crystal & space group & system & theory & remark & result \\
\hline
wurtzite AlN & P63mc & Sn on Al's site, charge 0, spin 1/2, about Cs symmetry, nucleus: N with 3 Al at 1.85 to 1.88 Å and 1 Sn at 2.16 Å, 2.16 Å from the atom with the most spin, mean of 3 alike & PBEsol on HSE06 geometries & this charge is never the stable one & isotropic ¹⁴N hyperfine coupling a 64.4 MHz; axial ¹⁴N hyperfine coupling b (A∥ = a + 2b) 6.38 MHz; quadrupole coupling eQVzz/h of ¹⁴N 1.17 MHz; net spin on the atom (in its Voronoi cell) 0.141 electrons \\
GaN & - & (H_i + Li_Ga) complex, charge 0, spin 1/2, about Cs symmetry, nucleus: N with 4 Ga at 1.94 to 1.96 Å, 3.0 Å from the atom with the most spin, mean of 2 alike & r2SCAN on HSE06 geometries & in a test radical the isotropic part was over 25% off the all-electron value & isotropic ¹⁴N hyperfine coupling a 4.46 MHz; axial ¹⁴N hyperfine coupling b (A∥ = a + 2b) 3.14 MHz \\
hexagonal BN & - & (H_i + Si_B) complex, at the measured lattice, charge +1, spin 1/2, about Cs symmetry, nucleus: N with 3 B at 1.44 to 1.45 Å, 3.63 Å from the atom with the most spin, mean of 2 alike & HSE & this charge is never the stable one & isotropic ¹⁴N hyperfine coupling a 2.22 MHz; axial ¹⁴N hyperfine coupling b (A∥ = a + 2b) 0.50 MHz; quadrupole coupling eQVzz/h of ¹⁴N -0.04 MHz; net spin on the atom (in its Voronoi cell) 0.011 electrons; net s spin on the atom (in its PAW sphere) 0.001 electrons; net p spin on the atom (in its PAW sphere) 0.004 electrons \\
beta-Si3N4 & P6_3/m, hexagonal & (P_Si + Mg_Si) complex, charge +1, spin 1, about C1 symmetry, nucleus: N with 2 Si at 1.74 Å and 1 Mg at 1.98 Å, with the most spin & PBEsol on HSE06 geometries & - & isotropic ¹⁴N hyperfine coupling a 6.75 MHz; axial ¹⁴N hyperfine coupling b (A∥ = a + 2b) 12.7 MHz; quadrupole coupling eQVzz/h of ¹⁴N 3.28 MHz; net spin on the atom (in its Voronoi cell) 0.533 electrons \\